Computed values

DFT (PBEsol) gives Sb substituting for Sn (next to 4 Sn) in SiSn (R3m) (1 in 16) a substitution energy E_sub of 0.24 eV. PBE+D3 gives S_P (next to 2 Al and 2 Ga) in Ga₃Al₅P₈ (P3m1) (1 in 16) (remark: doubtful: it includes the strain energy of another functional's geometry) a substitution energy E_sub of 0.25 eV.